{"formula": "a-Al-B-O (cation ratio Al:B = 68:32)", "xc": "r2SCAN+rVV10", "remark": "a learned potential made the glass", "volumetric mass density [g/cc]": 2.804, "Young's modulus [GPa]": 118, "avg. CN of cations": 4.12, "average bond distance [Å]": 1.708, "E_form [eV atom⁻¹]": -2.99}
{"formula": "amorphous Sb25Ga24Te51", "xc": "r2SCAN+rVV10", "remark": "a learned potential made the glass", "volumetric mass density [g/cc]": 5.613, "Young's modulus [GPa]": 27.4, "average CN": 3.05, "average bond distance [Å]": 2.756, "E_form [eV atom⁻¹]": -0.149}
{"formula": "a-ZrYON (26.1 at.% Zr, 14.7 at.% Y, 29.6 at.% O and 29.6 at.% N)", "xc": "r2SCAN+rVV10", "remark": "a learned potential made the glass", "volumetric mass density [g/cc]": 5.331, "Young's modulus [GPa]": 125, "avg. CN of cations": 5.72, "average bond distance [Å]": 2.216, "E_form [eV atom⁻¹]": -2.67}
{"formula": "amorphous Al52Lu21Hf18Si9 oxide", "xc": "r2SCAN+rVV10", "remark": "a learned potential made the glass", "volumetric mass density [g/cc]": 5.795, "Young's modulus [GPa]": 130, "avg. CN of cations": 5.17, "average bond distance [Å]": 1.974, "E_form [eV atom⁻¹]": -3.41}
{"formula": "a-ZrSiON (18.8 at.% Zr, 18 at.% Si, 42.3 at.% O and 20.9 at.% N)", "xc": "r2SCAN+rVV10", "remark": "a learned potential made the glass", "volumetric mass density [g/cc]": 4.249, "Young's modulus [GPa]": 135, "avg. CN of cations": 5.14, "average bond distance [Å]": 1.973, "E_form [eV atom⁻¹]": -2.62}
{"formula": "a-Ge-S-Sb (36 at.% S and 14 at.% Sb, balance Ge)", "xc": "r2SCAN+rVV10", "remark": "a learned potential made the glass", "volumetric mass density [g/cc]": 4.370, "Young's modulus [GPa]": 43.9, "average CN": 3.16, "average bond distance [Å]": 2.456, "E_form [eV atom⁻¹]": -0.0675}
{"formula": "a-AlHfON (19.2 at.% Al, 19.2 at.% Hf, 50.5 at.% O and 11.1 at.% N)", "xc": "r2SCAN+rVV10", "remark": "a learned potential made the glass", "volumetric mass density [g/cc]": 6.868, "Young's modulus [GPa]": 159, "avg. CN of cations": 5.25, "average bond distance [Å]": 1.992, "E_form [eV atom⁻¹]": -3.08}
{"formula": "a-IGTO (Sn:Ga:In = 34:33:33)", "xc": "r2SCAN+rVV10", "remark": "a learned potential made the glass", "volumetric mass density [g/cc]": 6.331, "Young's modulus [GPa]": 121, "avg. CN of cations": 5.36, "average bond distance [Å]": 2.050, "E_form [eV atom⁻¹]": -1.84}